MgNa₂Ge₅ in I4̄2d; r²SCAN; density ρ: 4.06 g/cm³; energy relative to competing phases: 36 meV atom⁻¹; crystal binding energy relative to isolated atoms: 3.04 eV atom⁻¹
HfTi3Ge in I4/mmm; GGA-PBE; cell volume per atom: 17.7 A^3/atom